Computed values

formula; symmetry; system; method; remark; result
AgAuBr2Cl2; P-1, triclinic; -; r2SCAN+D3(BJ); -; mean distance from Br to its nearest neighbour 2.454 Å
Ni2Ga2Sn; P-3m1, trigonal; biaxially strained by -3% in the (0001) plane; DFT (LDA); -; volume 14.1 Å³ per atom
Hg2Be4S3Se3; P3m1; -; HISS+SOC; -; theoretical smallest direct gap 2.516 eV
Zr4PdAu; Cmmm, orthorhombic; -; SevenNet-l3i5 (machine-learned potential); without LO-TO splitting; top optical phonon 182 cm⁻¹
NiAl5; C2/m; -; r2SCAN-L; -; density of states within about 0.2 eV of the Fermi level 0.383 states/eV per atom
RbLiTeO4; I-4, tetragonal; -; PET-OMat-S+D3(BJ) (machine-learned potential); -; volume 18.5 Å³ per atom
S; Cmme; at 2 GPa; HSE06+D3; -; "longest distance from S to its first shell of neighbours 1.857 Å; change in volume -15.22 %"
RbMg4P2As; P4/mmm, tetragonal; ε_[100] = +1.2%, uniaxial; DFT-PBEsol; -; theoretical smallest direct gap 1.308 eV